Formula & Symmetry & System & Functional & Result \\
\hline
nickel(II) tungstate (NiWO4) & P2/c, monoclinic & face: (0 0 1) & r2SCAN+U & ΔG_O* − ΔG_OH* 2.28 eV; OH* binding free energy ΔG_OH 1.28 eV \\
SrSO4 & Ia-3d & - & PBEsol & net spin moment 0.00 μ_B/atom \\
Cs16Li16Co7BO32 & P1 & - & HSE06 & computed bandgap energy 2.76 eV \\
CaGaAlTe4 & I-4 & - & HSE06 & computed smallest direct band-gap energy E_g,dir 2.58 eV; computed energy gap including spin-orbit interaction 2.30 eV \\
(211) Cu16Zn3Zr5 surface & P-43m, cubic & - & r²SCAN & surface formation energy 1.74 J m-2 \\
LaOSe & I4/mmm, tetragonal & H in an interstitial position & r2SCAN, against HSE06's band edges & depth of the donor charge transition level from the CBM 1.29 eV; energy separation between the deepest defect level and the nearest band edge 0.83 eV; acceptor level above the VBM 0.83 eV; formation energy of interstitial H⁺ with the Fermi level at the valence band maximum 0.69 eV \\
Ir3MoOs & C2/m, monoclinic & spin-unpolarized & r²SCAN & computed bandgap energy 0.00 eV \\
BKO5SiZn & P2_12_12_1, orthorhombic & - & HSE06 & computed smallest direct band-gap energy E_g,dir 5.53 eV \\
(001) GeMnZr surface & Pnma, orthorhombic & - & r²SCAN & surface formation energy 2.02 J m-2 \\
MgAlTaWN4 & Pmn21 & - & r²SCAN & bulk elastic modulus 300 GPa \\
As2Se7Sr10 & P2_1/c, monoclinic & neutral vacancy on the Se sublattice & r²SCAN & net magnetic moment of the vacancy supercell relative to the pristine supercell 0.00 μB \\
HIO47Ru11 & P1, triclinic & - & optB86b-vdW & ΔE_f -0.73 eV atom⁻¹ \\
Sc2InGa2 & P4/mbm & - & r²SCAN & ΔE_f -0.64 eV atom⁻¹ \\
CdO3Pt & Pnma, orthorhombic & - & r²SCAN & net spin moment 0.00 μ_B/atom \\
Ge2NiPt & Pmn2_1, orthorhombic & - & r²SCAN & net spin moment 0.00 μ_B/atom \\
CaSc2HfTe6 & C2/m & - & r2SCAN+rVV10 & D_calc 5.67 g/cm^3; decomposition energy (negative if stable) 39 meV atom⁻¹; cohesive energy (E_coh) 4.60 eV atom⁻¹ \\